Formula; Functional; Remark; ZPE-uncorrected reaction energy (electronic energies only) [eV]; Reaction free energy at 200 °C with each gas at 1 bar [eV]; Reaction free energy at 300 °C with each gas at 1 bar [eV]; Reaction free energy at 400 °C with each gas at 1 bar [eV]
reaction MoH2(EtCp)2(g) + 28/3 O3(g) → Mo(s) + 14 CO2(g) + 10 H2(g); rev-vdW-DF2; this method missed its lab check, putting depositions too far uphill; -66.36; -75.87; -77.59; -79.32